At the PW6B95-D3(BJ)//ωB97X-D3(BJ) level, the reactant complex of the gas-phase abstraction Ti(N(CH3)2)2Cl2 + H → Ti(N(CH3)2)2Cl + HCl (S = 1/2) (remark: not checked against measurements) shows an enthalpy minus the summed enthalpies of the isolated reactants, all at 298 K of -27.5 kJ/mol.
According to r²SCAN, substitutional Cl at the O site in a-InGaZnO with In:Ga:Zn = 5:1:6 (O site originally coordinated by three Zn at 1.94, 1.97 and 2.03 Å and one In at 2.10 Å) (remark: a learned potential made the glass; not checked against measurements; one site in one model; includes a lasting rearrangement of the glass) has an energy change on filling the oxygen vacancy from ½Cl₂ (charge +2 before and +1 after, Fermi level at the conduction band edge, negative if favourable) of -1.63 eV.